First-principles data

We ran r²SCAN on FeNiS4 [P21/c, no. 14] and found that its bulk modulus is 116 GPa.